Task: estimate the harmonic transition-state theory on r2SCAN+rVV10//rev-vdW-DF2 result for the reaction BH2I* → BH2* + I* on Mo(111) (remark: the same calculation in rev-vdW-DF2 missed its lab check on barriers; no saddle was found on the path; a reactant or product has no intact minimum).
Answer: log10 of the backward rate constant in s⁻¹ (300 °C, per site at unit coverages) -23.1